{"compound": "tin(IV) selenide", "space_group": "Fd-3m", "method": "HSE06@PBE", "theoretical band gap E_g [eV]": 0.94, "measured": "SnSe2 (P-3m1): band gap = 1.03 eV (n-type)"}